Computed values

SG4 predicts that Mg2C [Fm-3m] has a K<sub>0</sub> of 96 GPa. Experiment gives it a bulk modulus of 87 GPa (cubic). hybrid DFT (HSE06) gives neutral antisite Si on the Ta sublattice in zirconium titanium tantalum silicide (ZrTiTa<sub>2</sub>Si<sub>8</sub>) [Amm2, No. 38] (36-atom cell, from the pure elements) (remark: doubtful: it includes the strain energy of another functional's geometry) an energy of formation of 3.1 eV. hybrid DFT (HSE06) predicts that a substitutional C impurity at the N site (next to 4 Nb, 1 Ti and 1 Zr) in zirconium titanium niobium nitride (Zr<sub>2</sub>TiNbN<sub>4</sub>) [P4mm, No. 99] (1 in 16) has an electronic density of states near the Fermi level (within about 0.4 eV) of 0.293 states/eV per atom. rVV10 predicts that neutral antisite Sn on the Zr sublattice in zirconium tin selenide (ZrSn<sub>2</sub>Se<sub>6</sub>) [P-3m1, No. 164] (36-atom cell, from the pure elements) has an energy of formation of 3.4 eV. hybrid DFT (HSE06) predicts that silver bromide (Ag<sub>3</sub>Br<sub>5</sub>) [C2/m, No. 12] has a theoretical electronic band gap of 0.0 eV. hybrid DFT (HSE06) predicts that the (11-20) surface of SrAg2SeTe [P3m1] (4.5 Å film) has an average distance from each atom to its closest neighbor of 2.736 Å, a vertical distance between the film's topmost and bottommost nuclei of 3.056 Å and a minimum atomic pair distance r<sub>min</sub> of 2.610 Å. DFT (r2SCAN) gives silver gold vanadium selenide (Ag<sub>2</sub>AuVSe<sub>4</sub>) [P-42m, No. 111] (remark: doubtful) a m<sub>e</sub>* of 3.91 mₑ. DFT-PBEsol gives the (100) surface of Co3NiCu3 [I4mm] (6.2 Å film) a work function of 4.5 eV. r2SCAN+rVV10 gives lanthanum iron copper silicide (La<sub>3</sub>Fe<sub>2</sub>Cu<sub>2</sub>Si<sub>4</sub>) [Immm, No. 71] an electronic density of states near the Fermi level (within about 0.4 eV) of 0.637 states/eV per atom. hybrid DFT (HSE06) predicts that an ultrathin sheet of Br<sub>2</sub>SeSr<sub>2</sub> has an EA of 2.9 eV. hybrid DFT (HSE06) predicts that a substitutional In impurity at the Sc site (site 3 of 3) in scandium sulfide (Sc<sub>5</sub>S<sub>6</sub>) [C2/m, No. 12] (1 in 15) has a ΔE<sub>sub</sub> of 4.4 eV. DFT (LDA) predicts that a (110) film of SrTl (about 8 Å thick, with Ba for the outermost Sr) has a theoretical electronic band gap of 0.0 eV. DFT (r2SCAN) predicts that a (110) slab of Co-Ni-Cu-Al compound CoNi<sub>2</sub>Cu<sub>2</sub>Al<sub>5</sub> [P4mm, No. 99] (4.1 Å film) has an electronic density of states near the Fermi level (within about 0.2 eV) of 0.420 states/eV per atom, a DOS spin polarization near E<sub>F</sub> of -3.27 % and a largest atomic spin magnetic moment of 1.319 μB. DFT (r2SCAN) predicts that a neutral C-site vacancy in CN<sub>2</sub>Ti<sub>2</sub>V [I4mm, No. 107] (30-atom cell, from the pure elements) has an energy of formation of 1.0 eV. DFT-PBEsol gives a neutral As vacancy in BaMn2As2O [P4/mmm] (24-atom cell) a mean radial displacement of the defect's first coordination shell (positive outward) of 0.038 Å and a largest displacement magnitude among host-lattice atoms of 0.370 Å. MS-B86bl gives a substitutional Ga impurity at the Zn site in Au-Zn compound Au<sub>7</sub>Zn [Fm-3m, No. 225] (1 in 4) an electronic density of states near the Fermi level (within about 0.4 eV) of 0.319 states/eV per atom. hybrid DFT (HSE06) predicts that a neutral Au-site vacancy (site 1 of 4) in Pd-Au compound Pd<sub>3</sub>Au<sub>8</sub> [C2/m, No. 12] (33-atom cell) has an electronic density of states near the Fermi level (within about 0.4 eV) of 0.229 states/eV per atom. DFT-PBEsol gives a neutral O vacancy (site 3 of 3) in NaTaO3 [Cmcm] (40-atom cell) (remark: doubtful: the moment doesn't fit the electron count, so bands are partly filled on this k-mesh) a total spin magnetic moment of the cell of 1.319 μB and a largest atomic spin magnetic moment of 0.123 μB. r2SCAN+D3(BJ) predicts that a substitutional As impurity at the S site (site 3 of 3) in magnesium lanthanum aluminum sulfide (MgLa<sub>3</sub>AlS<sub>7</sub>) [P6<sub>3</sub>, No. 173] (1 in 14) has a theoretical largest gap near E<sub>F</sub> of 1.208 eV and a theoretical energy of the lowest unoccupied state relative to the highest occupied state of 0.679 eV. SCAN+rVV10 gives a substitutional Ba impurity at the Sr site (next to 12 Al, 3 Ca and 1 Sr) in ordered Sr<sub>0.75</sub>Ca<sub>0.25</sub>Al<sub>2</sub> [R3m, No. 160] (1 in 12) an electronic density of states near the Fermi level (within about 0.4 eV) of 0.520 states/eV per atom. hybrid DFT (HSE06) predicts that a (101) slab of Mg-Sc compound Mg<sub>5</sub>Sc<sub>4</sub> [I4/mmm, No. 139] (8.4 Å film) has a work function of 3.4 eV. MS-PBEl gives a (11-20) slab of cesium lithium mercury fluoride (CsLiHgF<sub>6</sub>) [P312, No. 149] (10.9 Å film) (remark: doubtful: it includes the strain energy of another functional's geometry) a surface energy γ of 0.0 J m-2. r2SCAN+SOC gives the Sr-Ca-Au-Al compound SrCaAuAl [Amm2, No. 38] an electronic density of states near the Fermi level (within about 0.4 eV) of 0.717 states/eV per atom. SevenNet-0 (machine-learned potential) predicts that a substitutional Rh impurity at the Bi site in Bi<sub>2</sub>O<sub>9</sub>Si<sub>3</sub> [P6<sub>3</sub>/m, No. 176] (1 in 4) has a ΔE<sub>sub</sub> of 3.7 eV. hybrid DFT (HSE06) predicts that I substituting for S (next to 4 Cd) in CdHgS2 [P3m1] (1 in 16) has a theoretical largest gap near E<sub>F</sub> of 0.833 eV and a theoretical energy of the lowest unoccupied state relative to the highest occupied state of 0.000 eV. SevenNet-0 (machine-learned potential) gives P substituting for Si (next to 3 Ge and 1 Si) in SiGe [Cm] (1 in 18) a ΔE<sub>sub</sub> of 0.0 eV. DFT-PBEsol gives the Ca-Hf-Pd compound CaHf<sub>3</sub>Pd<sub>12</sub> [P4/mmm, No. 123] an electronic density of states near the Fermi level (within about 0.4 eV) of 0.330 states/eV per atom. r2SCAN+D3(BJ) predicts that an ultrathin sheet of S<sub>5</sub>SeSn<sub>2</sub>Zr [Cm, No. 8] (2 layers) has a m<sub>e</sub>* of 0.97 mₑ. DFT-PBEsol gives the Fe-Co compound Fe<sub>8</sub>Co [I4/mmm, No. 139] a wavenumber of the lowest-lying optical phonon at the Brillouin zone centre (negative if imaginary) of 154.0 cm⁻¹. DFT (r2SCAN) predicts that a (010) slab of BiNSr<sub>2</sub>Zn [P2<sub>1</sub>/m, No. 11] (8.4 Å film) has an ionization energy of 3.6 eV. DFT (r2SCAN) gives calcium europium bismuth antimonide (Ca<sub>3</sub>EuBi<sub>2</sub>Sb<sub>4</sub>) [Cm, No. 8] (remark: doubtful: it includes the strain energy of another functional's geometry) a mixing energy relative to Ca<sub>2</sub>BiSb<sub>2</sub> and Eu<sub>2</sub>BiSb<sub>2</sub> in the Immm structure of -0.829 meV atom⁻¹. hybrid DFT (HSE06) predicts that ordered Mg<sub>0.25</sub>Cd<sub>0.75</sub>S [P-43m, No. 215] has a Hill-averaged shear modulus G<sub>H</sub> of 19.24 GPa, a VRH Young's modulus of 52.07 GPa, a mixing energy relative to CdS and MgS in the F-43m structure of 0.729 meV atom⁻¹, a Hill-averaged Poisson ratio of 0.353, a longitudinal acoustic velocity (polycrystalline average) of 4.541 km/s and a v<sub>t</sub> (polycrystal) of 2.164 km/s.